DFT results

compound	space group	method	cell volume per atom [Å³ per atom]
ordered ZnIn0.125Ga1.875O4	R-3m	r2SCANh	10.4